DFT results

trigonal HfNbSnS₆ (P312, no. 149) by r2SCAN+D3(BJ) → mean atomic volume 22 Å3/atom
PdCo7Ge4 (P-3m1) by MACE-MPA-0 (machine-learned potential) → lowest ω_opt(Γ) (< 0 if imaginary) 67.52 cm-1
orthorhombic Ta₃SiC (Cmcm, no. 63) by SOGGA11 → average DOS within approximately ±0.2 eV of the Fermi level 0.427 states/eV per atom
triclinic Al₂SSeTe (P1, no. 1), P1 order with 62% unlike pairs by DFT-r2SCAN → ρ_calc 3.635 g/cm³, mean nearest-neighbor separation 2.376 Å, lattice parameter a 6.903 Å, b lattice parameter 7.002 Å, lattice parameter c 8.762 Å
monoclinic Y₃Sc₃Ta₂O₁₄ (C2, no. 5) by DFT-r2SCAN → average first-shell bond length around the Sc site 2.226 Å
monoclinic Sc₄GaSeS₂ (P2/m, no. 10) by vdW-DF2 → average DOS within approximately ±0.2 eV of the Fermi level 0.479 states/eV per atom
HgZn3S3Te (R3m), -0.8% biaxial strain in the (0001) plane by N12 → mean atomic volume 22 Å3/atom
orthorhombic TiWNi₂Al₄ (Pmm2, no. 25) by r2SCAN-L → average DOS within approximately ±0.2 eV of the Fermi level 0.626 states/eV per atom
rocksaline MgMoN₂, -1.5% biaxial strain in the (0001) plane by optB88-vdW → calculated VBM–CBM gap 1.0 eV
C16H11IO (P1) by r2SCAN+D3(BJ) → mean atomic volume 11 Å3/atom
orthorhombic Au₃BiO₆ (Cmmm, no. 65) by BEEF-vdW → average DOS within approximately ±0.2 eV of the Fermi level 0.580 states/eV per atom
B8 barium oxide, -3% biaxial strain in the (10-10) plane by DFT-HSE06 → calculated lowest direct bandgap 3.764 eV, E(ε) − E(0) 16.86 meV per atom, mean in-plane normal stress in the tension-positive convention -4.388 GPa [lab value: unstrained BaO (NaCl type, Fm-3m): smallest direct gap = 3.98 eV (single crystal, 2 K, direct gap at X point)]
trigonal Li₃LaAs₂ (P-3m1, no. 164) by DFT-r2SCAN → E_onset (α = 10 μm⁻¹) 1.475 eV, optical reflectivity at a wavelength of 589 nm 36.15 %, n(589 nm) 3.671, k at 589 nm 1.086, n(193 nm) 1.544, k at 193 nm 2.262
monoclinic Ag₃Cd₂SbO₆ (C2/m, no. 12) by DFT-r2SCAN → compression modulus 112 GPa
orthorhombic B₃AlNP₃ (Amm2, no. 38) by DFT-PBEsol → transverse wave speed c_T in a polycrystalline solid 6.505 km/s, Debye temperature Θ_D from the average sound velocity 941.6 K
tetragonal ZrCoNi₂Al₄ (P4/mmm, no. 123) by PET-OMat-S (machine-learned potential) → compression modulus 133 GPa